First-principles data

When TiRuPtSi2 (I-4m2) (constrained to the ZrRuPtSi2 lattice) is calculated with PET-OMat-S (machine-learned potential) (remark: without LO-TO splitting), the highest optical phonon frequency at Γ is 521 1/cm.
When TiTaC (R3m) is calculated with MACE-MPA-0 (machine-learned potential), the formation energy from the elements is -0.62 eV atom⁻¹.
We ran PBEsol on AuCuIn2 (P-3m1) and found that its atomic volume is 20.0 A^3/atom.
We ran PBE on AlB2-type YB2 (P6/mmm) (-3.6% biaxial strain in the (0001) plane) and found that its in-plane ρ_0 × λ (⊥ c) is 8.757 10⁻¹⁶ Ω m², its product of resistivity and electron mean free path along the c direction is 13.86 10⁻¹⁶ Ω m², its strain energy per atom is 39.24 meV atom⁻¹ and its half-trace of the in-plane stress tensor (compression negative) is -14.83 GPa.
We ran PET-OMAD-S (machine-learned potential) on Ir3Ni (P-6m2) and found that its K_0 is 331 GPa.
We ran revPBE on hexagonal TiB2 (uniaxially strained by +1.2% along [1-100]) and found that its density of states N(E) averaged over approximately E_F ± 0.2 eV is 0.124 states/eV per atom.
Measurements on MgAg (Pm-3m) find a bulk modulus of 66 GPa. When B2 MgAg is calculated with LDA, the K_0 is 82 GPa.
We ran MACE-MPA-0 (machine-learned potential) on La3ScN (Pm-3m) and found that its formation energy from the elements is -0.51 eV atom⁻¹.